| Formula | System | Method | Remark | Result |
|---|---|---|---|---|
| HfO$_2$ (amorphous) | reaction Hf-O + H2S → Hf-SH + H-O of one molecule with one Hf-O bond, single 2.12 Å bond picked for low TS energy, attacked Hf 7-fold coordinated by O, leaving O 3-fold coordinated by Hf with its other bonds at 103° and 141° to this one | transition-state theory on r²SCAN+rVV10 | not checked against measurements; a learned potential made the glass; other bonds change too; the attacked bond doesn't fully break; a higher saddle may lie on the way; no tunnelling or back reaction | log10 prefactor (s⁻¹, incl. ZPE term, 25 °C) 13.7; log10 prefactor (s⁻¹, incl. ZPE term, 400 °C) 13.3; log10 prefactor (s⁻¹, incl. ZPE term, 900 °C) 13.2 |
| non-crystalline silicon oxycarbide containing 9 atom % C but no H (simulation cell Si$_{42}$C$_{10}$O$_{64}$) | reaction Si-O + CH3OH → Si-OCH3 + H-O of one molecule with one Si-O bond, scission of a representative 1.63 Å bond, with 4 O around the attacked silicon and 2 Si subtending 134° at the leaving oxygen | transition-state theory on r²SCAN+rVV10 | not checked against measurements; the glass is a bond-switching model; no tunnelling or back reaction | log10 prefactor (s⁻¹, incl. ZPE term, 900 °C) 11.8 |
| HfAl$_2$O$_5$ (amorphous) | reaction Hf-O + H2 → Hf-H + H-O of one molecule with one Hf-O bond, local geometry of one site selected for a low transition state: Hf–O 1.93 Å, Hf–O–Hf 150°, 7 O nearest neighbours at the attacked Hf, 2 Hf at the leaving O | transition-state theory on r²SCAN+rVV10 | not checked against measurements; a learned potential made the glass; rough, as the saddle's unstable mode wasn't resolved; the attacked bond doesn't fully break; no tunnelling or back reaction | log10 prefactor (s⁻¹, incl. ZPE term, 25 °C) 12.7; log10 prefactor (s⁻¹, incl. ZPE term, 400 °C) 12.5; log10 prefactor (s⁻¹, incl. ZPE term, 900 °C) 12.3 |